| compound | case | method | remark | result |
|---|---|---|---|---|
| C-doped InP (F-43m, 6.1×10²⁰ cm⁻³, 3.12% of P sites substituted) | periodic array of neutral dopants, at the undoped r2SCAN+rVV10 lattice, no spin-orbit coupling | LAK on r2SCAN geometries | the same calculation in HSE06 missed its lab check | energy upshift ΔE of the fundamental absorption edge 0.177 eV; hole optical effective mass 0.566 m_e; bare free-carrier plasmon energy 1.22 eV |
| diamond-structure Ge (Fd-3m) in which B replaces 1.85% of the atoms (N_B = 8.1×10²⁰ cm⁻³) | periodic array of neutral dopants, at the undoped r2SCAN lattice, no spin-orbit coupling, conduction band edge taken at L | TASK on r2SCAN geometries | the same calculation in HSE06 missed its lab check | energy upshift ΔE of the fundamental absorption edge 0.684 eV; hole optical effective mass 0.276 m_e; bare free-carrier plasmon energy 2.01 eV |
| P63mc phase of GaN incorporating 2.7×10²¹ Be atoms per cm³ in place of 6.25% of its Ga atoms | periodic array of neutral dopants, at the undoped r2SCAN lattice, no spin-orbit coupling | DFT-r2SCAN | the same calculation in HSE06 missed its lab check | shift of the absorption onset to higher energy on adding as many holes to the rigid bands of the undoped host 0.492 eV; m_opt (pristine host, rigid-band model, equal hole density) 1.44 m_e; bare plasma energy for the same number of holes in the rigid bands of the undoped host 1.62 eV |
| diamond-structure Ge (Fd-3m) in which In replaces 1.85% of the atoms (N_In = 8.1×10²⁰ cm⁻³) | periodic array of neutral dopants, at the undoped r2SCAN lattice, no spin-orbit coupling, conduction band edge taken at L | TASK on r2SCAN geometries | the same calculation in HSE06 missed its lab check | shift of the absorption onset to higher energy on adding as many holes to the rigid bands of the undoped host 0.735 eV; m_opt (pristine host, rigid-band model, equal hole density) 0.274 m_e; bare plasma energy for the same number of holes in the rigid bands of the undoped host 2.02 eV |
| R3m InGaZnO₄ with 11.1% of the Zn atoms replaced by Zr (1.4×10²¹ cm⁻³) | crystal with Ga and Zn in separate layers, periodic array of neutral dopants, at the undoped r2SCAN lattice, no spin-orbit coupling | TASK on r2SCAN geometries | the same calculation in HSE06 missed its lab check | ΔEBM (pristine host, rigid-band model, equal electron density) 1.798 eV; rigid-band conductivity effective mass of the pure host at the same free-electron density 0.639 m_e; unscreened free-carrier plasma energy from rigid filling of the undoped host's conduction bands to the same electron concentration 2.43 eV |
| Si-doped InP (F-43m, 6.1×10²⁰ cm⁻³, 3.12% of In sites substituted) | periodic array of neutral dopants, at the undoped r2SCAN+rVV10 lattice, no spin-orbit coupling | TASK on r2SCAN geometries | the same calculation in HSE06 missed its lab check | ΔEBM (pristine host, rigid-band model, equal electron density) 0.810 eV; rigid-band conductivity effective mass of the pure host at the same free-electron density 0.282 m_e; unscreened free-carrier plasma energy from rigid filling of the undoped host's conduction bands to the same electron concentration 1.73 eV |
| diamond-structure Ge (Fd-3m) in which B replaces 0.463% of the atoms (N_B = 2.0×10²⁰ cm⁻³) | periodic array of neutral dopants, at the undoped r2SCAN lattice, no spin-orbit coupling, conduction band edge taken at L | DFT-r2SCAN | the same calculation in HSE06 missed its lab check | energy upshift ΔE of the fundamental absorption edge 0.336 eV; hole optical effective mass 0.261 m_e; bare free-carrier plasmon energy 1.03 eV |
| GaN:Be (P6_3mc, N_Be = 9.2×10²⁰ cm⁻³, substitutional on 2.08% of the Ga sublattice) | periodic array of neutral dopants, at the undoped r2SCAN lattice, no spin-orbit coupling | HSE06 on r2SCAN geometries | this method missed its lab check | shift of the absorption onset to higher energy on adding as many holes to the rigid bands of the undoped host 0.245 eV; m_opt (pristine host, rigid-band model, equal hole density) 1.38 m_e; bare plasma energy for the same number of holes in the rigid bands of the undoped host 0.957 eV |
| InGaZnO4 (R3m) with Ti on 4% of the Ga sites (4.9×10²⁰ cm⁻³) | crystal with Ga and Zn in separate layers, periodic array of neutral dopants, at the undoped r2SCAN lattice, no spin-orbit coupling | DFT-r2SCAN | the same calculation in HSE06 missed its lab check | ΔEBM (pristine host, rigid-band model, equal electron density) 0.794 eV; rigid-band conductivity effective mass of the pure host at the same free-electron density 0.354 m_e; unscreened free-carrier plasma energy from rigid filling of the undoped host's conduction bands to the same electron concentration 1.38 eV |
| InGaZnO4 (R3m) with Al on 4% of the Zn sites (4.9×10²⁰ cm⁻³) | crystal with Ga and Zn in separate layers, periodic array of neutral dopants, at the undoped r2SCAN lattice, no spin-orbit coupling | LAK on r2SCAN geometries | the same calculation in HSE06 missed its lab check | ΔEBM (pristine host, rigid-band model, equal electron density) 0.766 eV; rigid-band conductivity effective mass of the pure host at the same free-electron density 0.359 m_e; unscreened free-carrier plasma energy from rigid filling of the undoped host's conduction bands to the same electron concentration 1.37 eV |
| heavily niobium-doped In₂O₃ (Ia-3) with 6.25% indium-site substitution (1.9×10²¹ cm⁻³) | periodic array of neutral dopants, site beside 6 O, at the undoped r2SCAN lattice, site symmetry 2, no spin-orbit coupling | DFT-r2SCAN | the same calculation in HSE06 missed its lab check; another form is close in energy, and other methods may prefer it | ΔEBM (pristine host, rigid-band model, equal electron density) 1.716 eV; rigid-band conductivity effective mass of the pure host at the same free-electron density 0.463 m_e; unscreened free-carrier plasma energy from rigid filling of the undoped host's conduction bands to the same electron concentration 2.38 eV |
| ZnO:Hf (P6_3mc, N_Hf = 8.8×10²⁰ cm⁻³, substitutional on 2.08% of the Zn sublattice) | periodic array of neutral dopants, at the undoped r2SCAN lattice, no spin-orbit coupling | LAK on r2SCAN geometries | the same calculation in HSE06 missed its lab check | ΔEBM (pristine host, rigid-band model, equal electron density) 1.615 eV; rigid-band conductivity effective mass of the pure host at the same free-electron density 0.520 m_e; unscreened free-carrier plasma energy from rigid filling of the undoped host's conduction bands to the same electron concentration 2.16 eV |
| InAs (space group F-43m) doped with Si to 1.1×10²¹ cm⁻³ (6.25% substitution of As) | periodic array of neutral dopants, at the undoped r2SCAN+rVV10 lattice, no spin-orbit coupling | TASK on r2SCAN geometries | the same calculation in HSE06 missed its lab check | shift of the absorption onset to higher energy on adding as many holes to the rigid bands of the undoped host 0.574 eV; m_opt (pristine host, rigid-band model, equal hole density) 0.484 m_e; bare plasma energy for the same number of holes in the rigid bands of the undoped host 1.78 eV |
| C-doped InAs (F-43m, 5.6×10²⁰ cm⁻³, 3.12% of As sites substituted) | periodic array of neutral dopants, at the undoped r2SCAN+rVV10 lattice, no spin-orbit coupling | HSE06 on r2SCAN geometries | this method missed its lab check | energy upshift ΔE of the fundamental absorption edge 0.277 eV; hole optical effective mass 0.460 m_e; bare free-carrier plasmon energy 1.29 eV |
| R3m InGaZnO₄ with 25% of the In atoms replaced by Ti (3.1×10²¹ cm⁻³) | crystal with Ga and Zn in separate layers, periodic array of neutral dopants, at the undoped r2SCAN lattice, no spin-orbit coupling | LAK on r2SCAN geometries | the same calculation in HSE06 missed its lab check; dopant states pin the Fermi level, so the carrier count is an estimate | ΔEBM (pristine host, rigid-band model, equal electron density) 0.654 eV; rigid-band conductivity effective mass of the pure host at the same free-electron density 0.340 m_e; unscreened free-carrier plasma energy from rigid filling of the undoped host's conduction bands to the same electron concentration 1.22 eV |
| ZnO (P63mc) with In on 2.78% of the Zn sites (1.2×10²¹ cm⁻³) | periodic array of neutral dopants, at the undoped r2SCAN lattice, no spin-orbit coupling | TASK on r2SCAN geometries | the same calculation in HSE06 missed its lab check | ΔEBM (pristine host, rigid-band model, equal electron density) 1.281 eV; rigid-band conductivity effective mass of the pure host at the same free-electron density 0.460 m_e; unscreened free-carrier plasma energy from rigid filling of the undoped host's conduction bands to the same electron concentration 1.88 eV |
| InP (space group F-43m) doped with Si to 1.2×10²¹ cm⁻³ (6.25% substitution of P) | periodic array of neutral dopants, at the undoped r2SCAN+rVV10 lattice, no spin-orbit coupling | DFT-r2SCAN | the same calculation in HSE06 missed its lab check | energy upshift ΔE of the fundamental absorption edge 0.410 eV |
| Ge (Fd-3m) with Al on 1.56% of the Ge sites (6.8×10²⁰ cm⁻³) | periodic array of neutral dopants, at the undoped r2SCAN lattice, no spin-orbit coupling, conduction band edge taken at L | TASK on r2SCAN geometries | the same calculation in HSE06 missed its lab check | absorption-edge blueshift for the pristine host with as many holes and a uniform compensating background 0.678 eV; Drude effective mass of the pure host with as many valence-band holes on a homogeneous negative background 0.268 m_e; unscreened ħω_p (undoped host, same hole concentration in jellium) 1.87 eV |
| diamond-structure Ge (Fd-3m) in which Al replaces 0.463% of the atoms (N_Al = 2.0×10²⁰ cm⁻³) | periodic array of neutral dopants, at the undoped r2SCAN lattice, no spin-orbit coupling, conduction band edge taken at L | TASK on r2SCAN geometries | the same calculation in HSE06 missed its lab check | energy upshift ΔE of the fundamental absorption edge 0.324 eV; hole optical effective mass 0.240 m_e; bare free-carrier plasmon energy 1.08 eV |
| R3m InGaZnO₄ with 11.1% of the Ga atoms replaced by Sn (1.4×10²¹ cm⁻³) | crystal with Ga and Zn in separate layers, periodic array of neutral dopants, at the undoped r2SCAN lattice, no spin-orbit coupling | TASK on r2SCAN geometries | the same calculation in HSE06 missed its lab check | ΔEBM (pristine host, rigid-band model, equal electron density) 1.265 eV; rigid-band conductivity effective mass of the pure host at the same free-electron density 0.476 m_e; unscreened free-carrier plasma energy from rigid filling of the undoped host's conduction bands to the same electron concentration 1.99 eV |
| P63mc phase of ZnO incorporating 1.2×10²¹ Mo atoms per cm³ in place of 2.78% of its Zn atoms | periodic array of neutral dopants, at the undoped r2SCAN lattice, site symmetry 3m, no spin-orbit coupling | HSE06 on r2SCAN geometries | this method missed its lab check | ΔEBM (pristine host, rigid-band model, equal electron density) 1.887 eV; rigid-band conductivity effective mass of the pure host at the same free-electron density 0.533 m_e; unscreened free-carrier plasma energy from rigid filling of the undoped host's conduction bands to the same electron concentration 2.47 eV |
| InGaZnO₄ (R3m) with [Hf_Ga] = 4.9×10²⁰ cm⁻³ (4% of all Ga sites) | crystal with Ga and Zn in separate layers, periodic array of neutral dopants, at the undoped r2SCAN lattice, no spin-orbit coupling | DFT-r2SCAN | the same calculation in HSE06 missed its lab check | ΔEBM (pristine host, rigid-band model, equal electron density) 0.794 eV; rigid-band conductivity effective mass of the pure host at the same free-electron density 0.354 m_e; unscreened free-carrier plasma energy from rigid filling of the undoped host's conduction bands to the same electron concentration 1.38 eV |
| Se-doped InAs (F-43m, 5.6×10²⁰ cm⁻³, 3.12% of As sites substituted) | periodic array of neutral dopants, at the undoped r2SCAN+rVV10 lattice, no spin-orbit coupling | TASK on r2SCAN geometries | the same calculation in HSE06 missed its lab check; the sampled k-points may miss some valleys | optical bandgap increase of the undoped host with as many excess electrons in a homogeneous neutralizing background 1.363 eV; optical mass m_opt with the donors replaced by host atoms and jellium at the same free-electron count 0.261 m_e; Drude plasma frequency of the pristine host with the same electron concentration and a uniform compensating background 1.71 eV |
| P63mc phase of ZnO incorporating 2.6×10²¹ Al atoms per cm³ in place of 6.25% of its Zn atoms | periodic array of neutral dopants, at the undoped r2SCAN lattice, no spin-orbit coupling | DFT-r2SCAN | the same calculation in HSE06 missed its lab check | ΔEBM (pristine host, rigid-band model, equal electron density) 1.998 eV; rigid-band conductivity effective mass of the pure host at the same free-electron density 0.584 m_e; unscreened free-carrier plasma energy from rigid filling of the undoped host's conduction bands to the same electron concentration 2.50 eV |
| P63mc phase of ZnO incorporating 2.6×10²¹ I atoms per cm³ in place of 6.25% of its O atoms | periodic array of neutral dopants, at the undoped r2SCAN lattice, no spin-orbit coupling | LAK on r2SCAN geometries | the same calculation in HSE06 missed its lab check | ΔEBM (pristine host, rigid-band model, equal electron density) 1.965 eV; rigid-band conductivity effective mass of the pure host at the same free-electron density 0.579 m_e; unscreened free-carrier plasma energy from rigid filling of the undoped host's conduction bands to the same electron concentration 2.51 eV |
| In2O3 (Ia-3) with Si on 6.25% of the In sites (1.9×10²¹ cm⁻³) | periodic array of neutral dopants, site beside 6 O, at the undoped r2SCAN lattice, site symmetry -3, no spin-orbit coupling | DFT-r2SCAN | the same calculation in HSE06 missed its lab check; another form is close in energy, and other methods may prefer it | ΔEBM (pristine host, rigid-band model, equal electron density) 1.716 eV; rigid-band conductivity effective mass of the pure host at the same free-electron density 0.463 m_e; unscreened free-carrier plasma energy from rigid filling of the undoped host's conduction bands to the same electron concentration 2.38 eV |
| Ge-doped InAs (F-43m, 2.8×10²⁰ cm⁻³, 1.56% of As sites substituted) | periodic array of neutral dopants, at the undoped r2SCAN+rVV10 lattice, no spin-orbit coupling | TASK on r2SCAN geometries | the same calculation in HSE06 missed its lab check | energy upshift ΔE of the fundamental absorption edge 0.196 eV; hole optical effective mass 0.479 m_e; bare free-carrier plasmon energy 0.894 eV |
| In₂O₃ (Ia-3) doped with germanium to 9.5×10²⁰ cm⁻³ (3.12% of the indium sites) | periodic array of neutral dopants, site beside 6 O, at the undoped r2SCAN lattice, site symmetry -3, no spin-orbit coupling | DFT-r2SCAN | the same calculation in HSE06 missed its lab check; another form is close in energy, and other methods may prefer it | ΔEBM (pristine host, rigid-band model, equal electron density) 1.221 eV; rigid-band conductivity effective mass of the pure host at the same free-electron density 0.389 m_e; unscreened free-carrier plasma energy from rigid filling of the undoped host's conduction bands to the same electron concentration 1.84 eV |
| Ge (Fd-3m) substitutionally doped with 1.4×10²¹ cm⁻³ Bi (3.12 at.%) | periodic array of neutral dopants, at the undoped r2SCAN lattice, no spin-orbit coupling, conduction band edge taken at L | DFT-r2SCAN | the same calculation in HSE06 missed its lab check; the sampled k-points may miss some valleys | optical bandgap increase of the undoped host with as many excess electrons in a homogeneous neutralizing background 0.621 eV; optical mass m_opt with the donors replaced by host atoms and jellium at the same free-electron count 0.201 m_e; Drude plasma frequency of the pristine host with the same electron concentration and a uniform compensating background 3.06 eV |
| InAs (space group F-43m) doped with Zn to 1.1×10²¹ cm⁻³ (6.25% substitution of In) | periodic array of neutral dopants, at the undoped r2SCAN+rVV10 lattice, no spin-orbit coupling | LAK on r2SCAN geometries | the same calculation in HSE06 missed its lab check | shift of the absorption onset to higher energy on adding as many holes to the rigid bands of the undoped host 0.534 eV; m_opt (pristine host, rigid-band model, equal hole density) 0.516 m_e; bare plasma energy for the same number of holes in the rigid bands of the undoped host 1.72 eV |
| Ge (Fd-3m) substitutionally doped with 1.4×10²¹ cm⁻³ P (3.12 at.%) | periodic array of neutral dopants, at the undoped r2SCAN lattice, no spin-orbit coupling, conduction band edge taken at L | DFT-r2SCAN | the same calculation in HSE06 missed its lab check; the sampled k-points may miss some valleys | optical bandgap increase of the undoped host with as many excess electrons in a homogeneous neutralizing background 0.621 eV; optical mass m_opt with the donors replaced by host atoms and jellium at the same free-electron count 0.201 m_e; Drude plasma frequency of the pristine host with the same electron concentration and a uniform compensating background 3.06 eV |
| Ge (Fd-3m) with Ga on 1.56% of the Ge sites (6.8×10²⁰ cm⁻³) | periodic array of neutral dopants, at the undoped r2SCAN lattice, no spin-orbit coupling, conduction band edge taken at L | HSE06 on r2SCAN geometries | this method missed its lab check | shift of the absorption onset to higher energy on adding as many holes to the rigid bands of the undoped host 0.598 eV; m_opt (pristine host, rigid-band model, equal hole density) 0.291 m_e; bare plasma energy for the same number of holes in the rigid bands of the undoped host 1.80 eV |